compound, method, remark, result
amorphous Si2Ta2O9 on Si, r2SCAN with hybrid band edges, a learned potential made the glass; this method failed its lab check, electron injection barrier 0.954 eV; hole injection barrier 4.686 eV
hexagonal TaGe2(10-10)/tetragonal CuAlTe2(110), r2SCAN+rVV10 with HSE06 band edges, this method failed a lab check: a barrier's change between two metals on one substrate, n-SBH 1.38 eV; p-SBH 0.73 eV